Simulation summary

According to HSE06-D3(BJ)//r²SCAN+rVV10, the reaction O-H* + SiH2I2 → O-SiHI2* + H2 on amorphous SiO2 with 4.1 OH per nm² (1.45 nm² cell) (remark: r2SCAN+rVV10 missed its lab check on barriers; one patch of a glass that a learned potential made; the slab has a lower form) has a transition-state energy relative to the adsorbed state of 1.47 eV and an apparent barrier (transition state vs. separated reactants) of 0.51 eV.
According to r²SCAN+rVV10, the reaction CBr4(g) → CBr3* + Br* (dissociative adsorption; CBr3 goes to the P atom and Br to the In atom) at two top atoms that surface each other across a trough (bare In and bare P) on clean (110) surface of InP (1.47 nm² cell) (remark: not checked against measurements; other bonds change too) has a reaction energy ΔE, separated reactants → product of -2.12 eV.
At the RPBE on rescaled rev-vdW-DF2 geometries level, inward diffusion of O at the Co/Si-terminated CoSi(100) surface (1.3 O atoms/nm², from its most stable site up to 2.15 Å deep to that 2.15 to 4.3 Å deep) (remark: not checked against measurements; a lower route may have been missed) shows an overall barrier height excluding zero-point energy of 1.37 eV.
According to HSE06 on r²SCAN geometries, a Zn atom (bonded to 4 O; 2.80 Å from the defect) at an O vacancy holding two H (charge 0; as two H on metals; the missing O was bonded to 1 Ga and 3 Zn; nearest metals Zn at 1.6 Å, Ga at 1.9 Å, Zn at 1.9 Å, Zn at 3.0 Å and Zn at 3.2 Å) in amorphous Ga-Zn mixed oxide with a molar Ga-to-Zn ratio of 1:2 (remark: such values missed their lab check; a learned potential made the glass) has an electric quadrupole interaction constant C_Q(⁶⁷Zn) of -26.7 MHz.
At the PBEsol + a wind-force scattering model level, the vacancy-mediated jump of one Al solute atom into an adjacent vacant Rh site in Rh (space group #225) (2.69 Å jump with fractional vector 0, 0.5, 0.5) (remark: the same calculation in r2SCAN missed its lab check; its sign is often wrong in transition metals) shows an electromigration wind-force coefficient K, Z*_wind × ρ, with j parallel to the jump vector (negative = force in the direction of electron flow) of 51 uOhm cm.
At the harmonic transition-state theory on rev-vdW-DF2 level, *OSiO → *SiO + *O on theta-CuAl2(001) (Al-terminated) (remark: this method missed its lab check on barriers; the surface itself rearranges) shows a base-10 logarithm of the forward reaction rate constant in s⁻¹ at 200 °C of 6.3, a base-10 logarithm of the forward reaction rate constant in s⁻¹ at 300 °C of 7.5 and a base-10 logarithm of the forward reaction rate constant in s⁻¹ at 400 °C of 8.4.
At the PBEsol ΔSCF on r²SCAN+rVV10 geometries level, an O atom (bonded to 2 Al and Ni of the surface; one of 3 alike) of reacted O3 (split into 3 × O (on Al and Ni)) on bare NiAl(110) (coverage 1.08 per nm²) (remark: not checked against measurements; other products may be lower) shows a ΔBE(O 1s) relative to O-bonded O in O3 gas, after adding the adsorbate-free surface work function Φ of -7.18 eV.
According to CCSD(T)//ωB97X-D3(BJ), the gas-phase electron–Si(O)H collision process yielding the SiO⁺ fragment ion, a neutral H atom and 2 free electrons (remark: not checked against measurements) has a thermochemical threshold at 0 K of 12.44 eV.
According to r²SCAN, H_i near the SiO2/4H-SiC interface on the polar c-plane faces (1.6 Å into the amorphous SiO2 from interface 1, the Si face, (0001), of 4H-SiC against SiO2, bonded to 1 O at charge +1, bonded to 1 Si at charge -1, Fermi level at the VBM of 4H-SiC, against H2 molecules) (remark: one site in one model; the H stays a proton, with its electrons on the stack's own atoms; not checked against measurements) has a formation energy of the defect with charge q = 0 of 2.30 eV.
According to r²SCAN, the Σ59 (3 3 10)[1-10] symmetric tilt grain boundary in bcc Ta (remark: may depend on the cell's size) has a distance from the center of the largest interstitial hole to the nearest nucleus of 2.13 Å.
According to r²SCAN, interstitial H next to interstitial O in zinc-blende SiGe (space group F-43m) (an ordered alloy, charge -1, Cs symmetry, atom: the defect's O, with 1 Si and 1 Ge as neighbours) has an Einstein frequency along the stiffest axis (all other atoms fixed) of 792 1/cm, a second-highest vibrational wavenumber from the single-atom partial Hessian (all other atoms frozen) of 481 1/cm and an Einstein wavenumber along the softest principal axis (all other atoms fixed) of 155 1/cm.
According to scalar-relativistic r²SCAN, an isolated system of one neutral indium atom and one neutral lanthanum atom (lowest electronic state found) has a HOMO energy at 0.8 Å of -3.85 eV, a HOMO energy at 0.9 Å of -3.05 eV, a HOMO energy at 1 Å of -3.17 eV, a HOMO energy at 1.1 Å of -3.49 eV, a HOMO energy at 1.2 Å of -3.64 eV and a HOMO energy at 1.3 Å of -3.70 eV.
According to r²SCAN, cleavage along the (210) plane of MgO (space group #225) (cut between atomic planes 0.94 Å apart, with Mg and O outermost on both sides) has a broken-bond density of 30.5 per nm² and a longitudinal stiffness coefficient C_nnnn along the plane normal n of 350 GPa.
At the ωB97M-V/SMD//B3LYP-D4 with no outer waters level, the [Ag(C3H2O4)(H2O)2]⁻ anion in water (roughly seesaw, singlet, ligand bound by 2 carboxyl O; ligand, in any protonation state: malonate) shows a HOMO level of -9.254 eV, a lowest unoccupied molecular orbital (LUMO) energy (state may be diffuse) of 0.484 eV, a solvation free energy (continuum model) of -359.9 kJ/mol and a dipole moment in the center-of-mass frame of 17.24 D.
According to LAK on r²SCAN geometries, Ge-substituted 4H-SiC (P63mc, 2.08% of C atoms replaced, dopant density 1.0×10²¹ cm⁻³) (periodic array of neutral dopants, site beside 4 Si (quasi-cubic), at the undoped r2SCAN lattice, site symmetry 3m, no spin-orbit coupling) (remark: not checked against measurements; another form is close in energy, and other methods may prefer it) has a shift on doping of the fourth-lowest level into which the conduction band edge splits of 0.226 eV and a spectral weight of the fourth-lowest level into which the conduction band edge splits of 11 %.
According to rev-vdW-DF2, the H_Ir defect 0.3 Å beneath the Al/Ir-terminated (110) surface of IrAl (H sits at the side of the vacancy, whose formation is included) (remark: this method missed its lab check on pure metals) has a substitution energy (H taken from gaseous ½ H2, Ir returned to solid Ir) of 0.79 eV and an energy of segregation from the corresponding site 4.4 Å deep to this site (negative if favorable) of -1.10 eV.
According to scalar-relativistic r²SCAN, an isolated system of one neutral phosphorus atom and one neutral antimony atom (lowest electronic state found) has a HOMO energy at 2.2 Å of -6.57 eV.
At the r²SCAN ΔSCF on r²SCAN+rVV10 geometries level, a surface Al atom (bonded to 5 O; 1.4 Å below the adsorbate-free surface's top heavy atom) beside reacted Ta(NMe2)5 (split into C8H24N4Ta (on Al and O) and C2H6N (on Al)) on pristine α-Al2O3(0001) (coverage 0.73 per nm²) (remark: its lab check passed, but had no case like this; other products may be lower) shows a binding energy offset of the aluminum 2p3/2 photoemission peak from the substrate's own peak of -0.08 eV, an initial-state part of BE(Al 2p3/2) − BE(substrate Al 2p3/2) of -0.14 eV and a final-state contribution to the Al 2p3/2 core-level shift relative to the substrate peak of 0.06 eV.
At the HSE06 level, Mn_i in 4H-SiC (remark: a lower state may be missing; less sure for a partly filled d or f shell; the host's gap may be too narrow; this method missed its lab check) shows an ε(+2/+1) − E_v of 0.96 eV and an E_c − ε(+2/+1) of 2.18 eV.
According to HSE06, Ti_Zr in m-ZrO2 (charge +1, spin 1/2, about C1 symmetry, nucleus: Ti with 7 O at 1.86 to 2.29 Å, part of the defect, 2.07 Å from the atom with the most spin) (remark: a lower, rearranged state exists) has a Voronoi spin population of the atom of -0.033 electrons, an atomic s spin population ρ_s (PAW sphere) of -0.002 electrons, a p-projected spin magnetization within the atom's PAW sphere of -0.003 electrons and an atomic d spin population ρ_d (PAW sphere) of -0.032 electrons.
At the r²SCAN level, a Zn atom (bonded to 4 O and 1 H; to 5 O without the defect; 1.77 Å from the defect) at an O vacancy holding one H (charge -1; as H on metal; the missing O was bonded to 4 Zn; nearest metals Zn at 1.9 Å, Zn at 2.1 Å, Zn at 2.1 Å, Zn at 2.8 Å and Zn at 3.0 Å) in amorphous mixed oxide of indium, gallium and zinc in the atomic proportions 1:1:4 (remark: not checked against measurements; a learned potential made the glass; it may ionize in a larger cell; metals trap two of the electrons, and in HSE06 such forms are almost never as stable as charge +1; without the cell's charged background, about 0.2 eV higher per unit of positive charge; with the core hole its sign may differ) shows a Zn 1s binding energy shift without final-state effects, relative to the Zn average in the defect-free film of 0.43 eV and a Zn 1s BE shift (initial state only, same atom, defective minus pristine) of 0.41 eV.
At the r²SCAN level, the coherent twin on (111) whose composition plane is a cation layer in PbS (space group #225) (repeated every 31 Å) (remark: not checked against measurements; a shift away from the gap comes only from the repetition) shows a computed band gap reduction of -0.011 eV, a valence-band offset relative to the perfect crystal (positive when the edge is higher) of -0.044 eV and a conduction band offset relative to the perfect crystal (positive upward) of -0.032 eV.
At the LAK on r²SCAN geometries level, an O atom (bonded to 1 Ga and 2 Zn at 1.82 to 2.00 Å) in amorphous mixed oxide of indium, gallium and zinc in the atomic proportions 2:1:1 (defect-free, quenched sample 1) (remark: such values missed their lab check; a learned potential made the glass) shows a ¹⁷O quadrupole coupling C_Q (eQV_zz/h) of -4.43 MHz.
According to r²SCAN, an O atom (bonded to 2 Ga and 1 Zn; to 3 Ga and 1 Zn without the defect; 2.76 Å from the defect) at interstitial H (charge -1; as H on metal; nearest metals Ga at 1.6 Å, In at 2.7 Å, Ga at 2.7 Å, Ga at 2.9 Å and Zn at 2.9 Å) in a-InGaZnO4 at a low density of 5.24 g/cm³ (remark: not checked against measurements; a learned potential made the glass; usually not the lowest form at this charge; without the cell's charged background, about 0.2 eV higher per unit of positive charge; with the core hole its sign may differ) has an O 1s binding energy shift without final-state effects, relative to the O average in the defect-free film of 0.46 eV and an O 1s BE shift (initial state only, same atom, defective minus pristine) of -0.42 eV.
According to r²SCAN+rVV10, initially clean m-HfO2(-111) after O → 2 Br exchange at 1.5 O sites per nm² (1.31 nm² cell) (remark: from a provisional projection) has an average Br–Hf ICOHP of added Br bonded to 2 Hf of -2.76 eV and an avg. Br-Hf bond order from ICOBI, added Br on 2 Hf of 0.47.
According to r²SCAN+rVV10, a B atom (in BH2; bonded to 2 H, and to 4 Mo of the surface) of the adsorbed product of the step BH3 → BH2* + H* on adsorbate-free Mo(110) (coverage 0.89 per nm²) (remark: the product may have lower forms) has a length of the B–H bond of 1.24 Å, a minimum adsorbate–substrate bond length d(B–Mo) of 2.14 Å, a maximum bond length r_max(B–Mo_surf) of 2.67 Å and a height relative to the topmost heavy atom of the surface before adsorption of 1.5 Å.
According to optB88-vdW//rev-vdW-DF2, CH2N* → CH2* + N* on the Si-terminated TaSi2(10-12) surface (remark: not checked against measurements; the surface itself rearranges) has a reaction energy for separately adsorbed reactants and products of -0.58 eV.
At the r²SCAN level, hcp Ru(11-20) under a thin melt-quenched SiO2 layer deposited with about 4 extra O atoms per nm² (layer of 41 atoms per nm², mean of 2 samples, 80 Å² surface cell) (remark: not checked against measurements; a learned potential made the layer) shows a share of surface-reflected electrons that conserve k∥ of 0.52 and a fraction of electrons undergoing interband reflection of 0.52.
According to B3LYP-D4/C-PCM, the second transition state in the aqueous cleavage of the Si-H bond of Si(SiH3)3-H (a cluster model of silicon) by water (3 further explicit waters, in pure water, associative path; at this point: Si-H breaks and 2 H transfers) has a Si–H_LG distance (LG: leaving group) of 1.749 Å and a magnitude of the imaginary frequency ν‡ of 606 1/cm.
According to B2GP-PLYP-D3(BJ)//ωB97X-D3(BJ), the gas-phase dissociative electron attachment e⁻ + AlH(OH) → AlH + OH⁻ (remark: not checked against measurements) has a thermochemical threshold at 0 K of 2.33 eV.
At the optB88-vdW//r²SCAN+rVV10 level, the reaction Ru(EtCp)2 → C14H17Ru* + H* (by C-H scission; Ru(EtCp)2 = bis(ethylcyclopentadienyl)ruthenium) at a full inhibitor layer of butylamine (bound by BuNH2 → C4H10N* + ½ H2; 2.5 per nm²) on bare Ru(0001) (1.57 nm² cell) (remark: not checked against measurements; an unconfirmed saddle) shows an apparent barrier (transition state vs. separated reactants) of 0.31 eV, a transition-state energy relative to the adsorbed state of 1.35 eV and a ΔE‡ shift of the TS level by the inhibitor (inhibited − uninhibited, best site on each) of 1.99 eV.
According to RPBE at r²SCAN's lattice, the (O_C + Mg_C) complex in cubic diamond (C) (charge -1, Cs symmetry) has a mean O–C distance (defect O to 2 C neighbours) of 1.432 Å.